Computed values

Within r²SCAN+rVV10, a substrate-free ZrO2 film 6 cation layers thick, cut parallel to the (010) plane of the monoclinic P21/c crystal (with 1 × (O added as a peroxide) on each face per 27 Å² cell) (remark: not checked against measurements) is found to have a σ_surf along the 5.13 Å cell vector (tension-positive convention) of 0.62 N/m, a surface stress τ transverse to the 5.13 Å unit-cell edge (τ > 0 tensile) of 4.83 N/m and an absolute off-diagonal component of the surface stress tensor, with one axis along the 5.13 Å cell edge of 0.07 N/m.